Computed values

| Crystal | Space group | System | Functional | Formation energy [eV] |
|---|---|---|---|---|
| Sr2Zn7Al | P-4m2 | neutral Zn vacancy (site 4 of 5), 30-atom cell, from the pure elements | DFT (r2SCAN) | 1.14 |